{"formula": "In on Si's site with added H near the interface of pseudomorphic Si0.75Ge0.25 on Si(001)", "case": "3.4 Å into the Si from interface 1", "xc": "TASK", "remark": "one site in one model; a metastable level in HSE06; the passivant doesn't stay bonded at the defect; the same calculation in HSE06 missed its lab check", "-1/-2 trap level above the Si₀.₇₅Ge₀.₂₅ valence band edge [eV]": 0.42}
{"formula": "tausonite (SrTiO₃)", "case": "substitutional erbium on the titanium site, atoms exchanged with reservoirs of the pure elements", "xc": "r2SCAN with HSE06 band edges", "remark": "the guest's 4f shell is frozen; not checked against measurements", "energy of defect formation with the Fermi level at the gap centre [eV]": 2.09, "thermodynamically stable charge state at EF = E_VBM + Eg/2 [e]": -1}
{"formula": "amorphous In-Ga-Zn oxide (In:Ga:Zn = 3:2:1)", "case": "Zn atom (neighbours O at 1.92, 2.00, 2.01 and 2.05 Å; nearest metal Ga at 2.99 Å; 2.05 Å from the defect) at an O vacancy with one H 3.4 Å away (charge 0; as H on metal; the missing O was bonded to 1 Ga and 3 Zn; the metals nearest to the vacant site are Zn at 1.7 Å, Ga at 1.8 Å, Zn at 2.0 Å, In at 3.2 Å and Ga at 3.5 Å)", "xc": "HSE06 on r2SCAN geometries", "remark": "not checked against measurements; a learned potential made the glass; the isotropic part lacks core polarization; this form is never the stable one in HSE06", "isotropic ⁶⁷Zn hyperfine coupling constant [MHz]": -7.8, "⁶⁷Zn hyperfine coupling Axx (smallest-magnitude principal value) [MHz]": -7.0, "⁶⁷Zn hyperfine coupling Ayy (intermediate-magnitude principal value) [MHz]": -7.5, "⁶⁷Zn hyperfine principal value (largest in magnitude) [MHz]": -9.0}
{"formula": "amorphous Ga-Zn mixed oxide with a molar Ga-to-Zn ratio of 5:1", "case": "O atom (bonded to 3 Ga; 2.66 Å from the defect) at an O vacancy (charge 0; the missing O was bonded to 3 Ga; nearest metals Ga at 1.3 Å, Ga at 1.4 Å, Ga at 3.0 Å, Ga at 3.2 Å and Ga at 3.5 Å)", "xc": "r²SCAN", "remark": "such values missed their lab check; a learned potential made the glass; includes a lasting rearrangement of the glass", "¹⁷O quadrupolar coupling constant C_Q [MHz]": 6.57, "asymmetry parameter η of the electric field gradient tensor": 0.50}
{"formula": "Pca2₁ ZrO₂ with La on 6.25% and Ta on 6.25% of the cation sites", "case": "film orientation (001), biaxial strain 0%, one Zr₂₈La₂Ta₂O₆₄ SQS, switching path: uniform, polar ↔ spacer layer swap", "xc": "r²SCAN", "remark": "not checked against measurements", "ΔEsw (switching barrier) [meV per formula unit]": 26.3, "energy difference between the reversed and initial states at fixed dopant positions [meV per formula unit]": -4.0, "Ps along c (ΔP/2) [μC/cm²]": 49.1}
{"formula": "amorphous Ga-Zn oxide (Ga:Zn = 2:1)", "case": "Ga atom (bonded to 5 O; 3.55 Å from the defect) at an O vacancy with one H 3.5 Å away (charge -1; as H on metal; the missing O was bonded to 2 Ga and 1 Zn; the metals nearest to the vacant site are Ga at 1.3 Å, Ga at 1.8 Å, Zn at 2.1 Å, Ga at 3.2 Å and Ga at 3.5 Å)", "xc": "r²SCAN", "remark": "such values missed their lab check; a learned potential made the glass; metals trap two of the electrons", "⁷¹Ga quadrupolar coupling constant C_Q [MHz]": -23.6, "asymmetry parameter η of the electric field gradient tensor": 0.61}
{"formula": "a-In-Ga-Zn-O (In:Ga:Zn = 3:1:1) containing an O_i defect", "case": "site hosting a peroxo group at defect charge 0, one O neighboring Zn at 1.99 Å and In at 2.18 Å, its partner three In at 2.15, 2.24 and 2.64 Å, Fermi level at the bottom of the conduction band, with respect to 1/2 O₂", "xc": "HSE06 (relaxed in HSE06)", "remark": "a learned potential made the glass; not checked against measurements, and a related check on crystals missed; one site in one model", "energy of formation for charge state 0 [eV]": 0.63, "energy of formation for charge state -1 [eV]": 0.64}
{"formula": "Hf₀.₅Zr₀.₅O₂ + 6.25 at.% Lu (cation basis), orthorhombic Pbca, antipolar, with 1.56% of O sites empty to balance the dopant charge", "case": "epitaxially strained to the (111) plane of the polar phase at 0% biaxial strain, in its own lowest-energy orientation, single Hf₁₅Zr₁₅Lu₂O₆₃ SQS", "xc": "HSE06 on r2SCAN+rVV10 geometries", "remark": "not checked against measurements", "highest occupied level relative to that of the polar Pca2_1 film, aligned at the anions [eV]": -0.10, "conduction-band offset relative to the polar Pca21 film (anion-aligned) [eV]": 0.03}
{"formula": "diffusion of the Al self-interstitial along the coincidence interface of Al3Sc(111) with Ru(0001)", "case": "3:13 surface unit cells, twist angle 16.1°, in-plane strain in Ru of 2.7% and 2.7%", "xc": "RPBE", "remark": "the same calculation in r2SCAN missed its lab check; an idealized interface; may depend on the cell's width; metastable, as the host can rebuild around the defect", "energy change on moving the defect from bulk Al₃Sc to the boundary (negative if energetically favourable) [eV]": -1.48}
{"formula": "hexagonal La₂O₃", "sg": "P3̄m1", "case": "complex formed by substitutional yttrium on the lanthanum site and substitutional zirconium on the lanthanum site, charge 0, spin 1/2, about Cs symmetry, nucleus: O with 1 Zr at 2.12 Å, 1 Y at 2.25 Å and 2 La at 2.43 Å, 2.12 Å from the atom with the most spin", "xc": "r2SCAN on HSE06 geometries", "remark": "this charge is never the stable one", "¹⁷O quadrupolar coupling constant CQ [MHz]": -0.47, "net unpaired spin inside the atomic Voronoi polyhedron [electrons]": 0.061}
{"formula": "(2×2)-O/Ru(0001), 0.25 ML in hcp hollow sites", "case": "band of the symmetric N-C stretch of CH3 bonded to N (4 modes per cell) at the reacting site after the step Hf(NMe2)4 → Hf(NMe2)3* + NMe2*, 1.0 nm² supercell", "xc": "GGA-PBEsol", "remark": "the product may have lower forms", "mean bond distance of the stretching bonds [angstrom]": 1.455}
{"formula": "alpha-Al₂O₃", "sg": "R3̄c", "case": "complex formed by substitutional germanium on the aluminum site and substitutional silicon on the aluminum site, charge -1, spin 1/2, about C3 symmetry, nucleus: Al with 6 O at 1.87 to 2.07 Å, 2.87 Å from the atom with the most spin", "xc": "r2SCAN on HSE06 geometries", "remark": "this charge is never the stable one", "²⁷Al quadrupolar coupling constant [MHz]": 3.50, "net unpaired spin inside the atomic Voronoi polyhedron [electrons]": 0.065}
{"formula": "beta-Si₃N₄", "case": "substitutional vanadium on the silicon site, charge -2, spin 3/2, about Cs symmetry, nucleus: Si with 4 N at 1.65 to 1.77 Å, 3.0 Å from the atom with the most spin, mean of 2 alike", "xc": "PBEsol on HSE06 geometries", "remark": "the isotropic part lacks core polarization", "isotropic ²⁹Si hyperfine parameter A_iso [MHz]": -14.4, "²⁹Si anisotropic HFCC A_aniso (A∥ = A_iso + 2A_aniso) [MHz]": -0.68}
{"formula": "carbon on the oxygen site with added hydrogen near the interface of a-Al₂O₃ on a-InGaZn₄O₇", "case": "d_int = 6.6 Å (in a-InGaZn₄O₇, from interface #1)", "xc": "r²SCAN", "remark": "one site in one model; a nearby site is lower; a lower state of another sort isn't counted; includes a wider rearrangement of the stack; an unsure charge correction; the passivant doesn't stay bonded at the defect; its depth differs with its charge; not checked against measurements", "hydrogen binding energy (positive when bound, relative to the free atom) for EF at the top of the valence band of amorphous InGaZn₄O₇ [eV]": 4.13, "H binding energy with EF at midgap of a-InGaZn₄O₇ (free-atom reference, positive = bound) [eV]": 3.47}
{"formula": "Si(110), with one H on each top Si atom", "case": "etch step (*Si)(*SiH)2Si• + XeF2(g) → (*Si)(*SiH)2SiF + XeF(g) (the dangling bond taking F from XeF2), 1.25 nm² cell", "xc": "HSE06-D3(BJ)//r2SCAN+rVV10", "remark": "this method missed its lab check on barriers; a barrierless path may exist; other bonds change too; semilocal DFT tends to lower or remove radicals' barriers", "backward barrier from the surface-bound products [eV]": 6.01, "overall Ea (max. rise from any state to a later one, incl. desorption) [eV]": 2.96}
{"formula": "2H-MoS₂", "case": "complex formed by substitutional carbon on the sulfur site and substitutional nitrogen on the sulfur site, 2H polytype, at the measured lattice, charge -1, C3v symmetry, atom: the defect's C, with 1 N and 3 Mo as neighbours", "xc": "r²SCAN", "highest local vibrational mode (LVM) frequency with only this atom allowed to move [cm^-1]": 711, "Einstein wavenumber along the intermediate principal axis (all other atoms fixed) [cm^-1]": 708, "ν̃_E (softest axis, all other atoms fixed) [cm^-1]": 589}
{"formula": "α-cristobalite SiO₂(101) slab with single (Q3) silanols at a coverage of 4.9 nm⁻²", "case": "Cl atom (bonded to Ta; Cl-Ta 2.35 Å; one of 4 alike) of intact adsorbed TaCl5, adsorbate coverage of 0.61 per nm²", "xc": "r2SCAN ΔSCF on r2SCAN+rVV10 geometries", "remark": "not checked against measurements", "Cl 2p3/2 core-level shift vs. the mean of the 5 Cl atoms bonded to Ta in gas-phase TaCl₅ [eV]": -1.22, "initial-state contribution to the Cl 2p3/2 core-level shift relative to Cl bonded to Ta in gaseous TaCl₅, a mean over 5 such atoms [eV]": -0.58, "final-state component of the Cl 2p3/2 core-level shift (CLS) vs. Cl bonded to Ta in gas-phase TaCl₅, mean of 5 such atoms [eV]": -0.64}
{"formula": "wurtzite GaN", "sg": "P63mc", "case": "Cd on Ga's site next to Mn on Ga's site, charge 0, spin 3/2, about Cs symmetry, nucleus: Ga with 4 N at 1.93 to 1.96 Å, 3.21 Å from the atom with the most spin, mean of 2 alike", "xc": "HSE", "remark": "the isotropic part lacks core polarization", "isotropic hyperfine parameter a(⁶⁹Ga) [MHz]": 30.8, "dipolar hyperfine coupling T(⁶⁹Ga) (A∥ = A_iso + 2T) [MHz]": 1.77}
{"formula": "cleavage of the Hf-O bond in Hf(OH)₃-OSi(OH)₃ (a model cluster for Hf silicate) by aqueous H₃PO₄", "case": "1 M etchant, 3 more waters treated explicitly, bond from the metal to the incoming group forms first", "xc": "ωB97M-V/C-PCM//B3LYP-D4", "remark": "this method missed its lab check; includes the metal's uptake of water; the metal may hold too few waters; forms with a further bridge, which can be much lower, were left out", "Gibbs free energy change at 25 °C from the separated reactants to transition state 1 (Hf-O bond-forming step) [kJ mol⁻¹]": -29.9}
{"formula": "monoclinic HfO₂", "case": "complex formed by substitutional niobium on the hafnium site and an oxygen vacancy, charge state -1, S = 1, O site with 4 Hf neighbors at 2.20 Å on average, approximate C1 symmetry", "xc": "PBEsol on HSE06 geometries", "sum of Hf atomic spin populations [electrons]": 0.23, "sum of Nb atomic spin populations [electrons]": 1.29, "sum of O atomic spin populations [electrons]": 0.47}
{"formula": "fivefold-coordinated site on ScF₃(100)", "case": "reaction Sc* + 3 F* + NMe3(g) → Sc vacancy + ScF3(NMe3)(g) at a top Sc atom (originally bonded to 5 F), surface unit cell of 1.62 nm²", "xc": "RPBE//r2SCAN+rVV10", "remark": "not checked against measurements; includes a rearrangement of the surface; the vacancy's form may be peculiar to r2SCAN+rVV10", "overall reaction energy per atom removed [eV]": 3.43}
{"formula": "reaction Al(hfac)(CH3)* → Al(hfac)* + CH3* on Al/Cu-terminated θ-CuAl2(101)", "case": "hfac: hexafluoroacetylacetonate", "xc": "r2SCAN+rVV10//rev-vdW-DF2", "remark": "this method puts whole depositions too far uphill", "surface reaction energy ΔE, each adsorbate in its own cell [eV]": 0.44}
{"formula": "cubic IrAl", "sg": "Pm3̄m", "case": "lanthanum diffusion by exchange with a vacancy, on the Ir sublattice, in a pair with one Ir vacancy", "xc": "optB86b-vdW on r2SCAN geometries", "remark": "the same calculation in r2SCAN missed its lab check; may not be converged with the cell's size; an upper bound", "diffusion activation energy at constant vacancy concentration [eV]": 2.86}
{"formula": "zinc-blende GaAs", "case": "complex formed by substitutional beryllium on the gallium site and substitutional oxygen on the arsenic site, charge -1, spin 1/2, about Cs symmetry, nucleus: Ga with 4 As at 2.44 to 2.46 Å, 4.06 Å from the atom with the most spin", "xc": "HSE", "remark": "this charge is never the stable one; the isotropic part lacks core polarization", "isotropic hyperfine parameter a(⁶⁹Ga) [MHz]": 127, "dipolar hyperfine coupling T(⁶⁹Ga) (A∥ = A_iso + 2T) [MHz]": 6.49}
{"formula": "clean InN(0001)-2×2 with In adatoms", "case": "neutral Sb atom on N's site, 1.30 nm² cell", "xc": "r2SCAN+rVV10", "average bond length between a Sb atom in the sixth atomic layer and its host neighbors [angstrom]": 2.76}
{"formula": "amorphous In-Ga oxide (In:Ga = 3:1)", "case": "In atom (bonded to 6 O; 3.81 Å from the defect) at an O vacancy (charge +2; the missing O was bonded to 3 In and 1 Ga; nearest metals In at 2.0 Å, In at 2.0 Å, Ga at 2.2 Å, In at 2.6 Å and Ga at 3.7 Å)", "xc": "HSE06 on r2SCAN geometries", "remark": "such values missed their lab check, which had only other elements; a learned potential made the glass", "C_Q(¹¹⁵In) [MHz]": 173}
{"formula": "amorphous In-Ga mixed oxide with a molar In-to-Ga ratio of 1:5", "case": "O atom (neighbours Ga at 1.88 Å (which has 4 O), Ga at 1.88 Å (4 O), Ga at 1.94 Å (4 O)), non-defective cell, melt-quench realization 5, spectrum broadened by 1 eV, photon energies calibrated using the experimental ZnO peak", "xc": "r2SCAN with a full core hole", "remark": "not checked against measurements; a learned potential made the glass", "cross section at the 1st of 3 maxima in the O K-edge NEXAFS spectrum [Mb]": 1.21, "oxygen K-edge photoabsorption cross section at peak 2 of 3 [Mb]": 1.10, "σ_abs at the 3rd of 3 O K-edge peaks [Mb]": 0.55}
{"formula": "gaseous YCl2(NEt2)", "case": "name: dichloro(diethylamido)yttrium", "xc": "binary-encounter-Bethe (BEB) theory on Hartree-Fock orbitals with an ωB97M-V threshold", "remark": "not checked against measurements", "total electron-impact ionization cross section Q_ion(10 eV) [Å²]": 0.375, "total electron-impact ionization cross section Q_ion(12 eV) [Å²]": 0.831, "total electron-impact ionization cross section Q_ion(15 eV) [Å²]": 3.31, "total electron-impact ionization cross section Q_ion(20 eV) [Å²]": 8.33, "total electron-impact ionization cross section Q_ion(30 eV) [Å²]": 15.4, "total electron-impact ionization cross section Q_ion(50 eV) [Å²]": 21.4}
{"formula": "CoSi2", "sg": "Fm-3m", "case": "randomly placed interstitial C atoms, 5.8 per 100 lattice sites, begun on the site that a learned potential chose", "xc": "LDA on PBEsol geometries", "remark": "the interstitials may not be on their most stable site; many defects may have changed form on relaxing; not fully relaxed", "change in energy per interstitial if begun instead near sites of Co, with those atoms pushed between the sites [eV]": -0.04, "ΔE per interstitial on starting from the DFT-chosen site rather than the original one [eV]": -0.24}
{"formula": "orthorhombic NiSi", "sg": "Pnma", "case": "substitutional niobium on the silicon site", "xc": "r²SCAN", "Nb Bader charge [e]": 1.28, "atomic magnetic moment of niobium [μ_B]": 0, "Ω_rel [Å^3]": 6.4, "minimum Nb-Ni distance [angstrom]": 2.40, "minimum Nb-Si distance [angstrom]": 2.72}
{"formula": "the reaction MoOCl4* → MoOCl3* + Cl* on Si-terminated Mo3Si(110) precovered with 14.8 H per nm²", "case": "1.35 nm² cell", "xc": "rev-vdW-DF2", "remark": "this method missed its lab check on clean surfaces' barriers; the layer rearranges into a higher form than its reference, and a lower one may exist; it may split as it lands; the saddle has no imaginary mode on a rigid slab", "intrinsic activation energy of the surface step, from the adsorbed reactant [eV]": 0.15}
{"formula": "4H-SiC", "sg": "P6₃mc", "case": "substitutional sulfur on the silicon site, 4H polytype, charge -2, C1 symmetry, atom: the defect's S, with 2 C as neighbours", "xc": "HSE06 at r2SCAN's lattice", "highest local vibrational mode (LVM) frequency with only this atom allowed to move [cm^-1]": 413}